Simulation summary

crystal; space group; case; method; remark; ω_max(Γ) [1/cm]; experiment
B1 CdSe; -; under 0.5 GPa pressure; DFT (PBEsol); without LO-TO splitting; 103; CdSe (wurtzite, P63mc) at ambient pressure: zone-centre TO phonon = 169.1 cm⁻¹ (A1, Raman)
Nb2C; #164; uniaxial strain ε = -2.4% along [0001]; CHGNet 0.3.0 (machine-learned potential); without LO-TO splitting; 322; -
ilmenite-type ZnGeO3; #148; under biaxial strain of -1.5% in the (11-20) plane; DFT (PBEsol); without LO-TO splitting; 699; -
AlHgSBr; #156; in the HgAlSCl lattice; r2SCAN+D3(BJ); without LO-TO splitting; 521; -